Computed values

orthorhombic Tl$_2$Mn$_3$Se$_4$ [Fmmm] by PBEsol+SOC (remark: not the ground state) -> net moment 1.02 μB/atom
tetragonal UFeAs$_2$ [P4/nmm] by PBEsol+SOC (remark: doubtful) -> net moment 0.01 μB/atom
Mn3Si [Pm-3n], on the lattice of Mo3Si by r2SCAN+SOC -> net moment 2.75 μB/atom
orthorhombic Co$_2$Ir$_3$Al$_4$ [Pmmm], ↑↑↓ spin order by v2-sregTM -> net moment 0.15 μB/atom
Cs2Li2RhO4 [Immm], +3% biaxial strain in the (001) plane by r²SCAN -> net moment 0.11 μB/atom
Ce4Pt3Au [Pmm2] by LDA -> net moment 0.21 μB/atom
CrO [P42/mmc], -2.4% biaxial strain in the (001) plane by HSE06 -> net moment 0.00 μB/atom
trigonal V$_3$Fe$_2$Pt [P3m1] by r²SCAN (remark: doubtful) -> net moment 0.40 μB/atom
monoclinic FePt$_3$Co$_8$ [P2/m] by PBEsol -> net moment 1.46 μB/atom
hexagonal Ni$_6$ZnIn [P$\bar{6}$m2], ferromagnetic configuration by PBEsol -> net moment 0.21 μB/atom
Ba3Fe2CuO8 [Pmmm], on the lattice of Sr3Fe2CuO8 by r²SCAN -> net moment 0.58 μB/atom
orthorhombic Zr$_3$VO [Cmcm], ferromagnetic (001) sheets with alternating magnetization by N12 -> net moment 0.00 μB/atom